First-principles data

PBEsol predicts that hexagonal Pd2Ge [P-62m] has a mean atomic volume of 14.7 Å3/atom.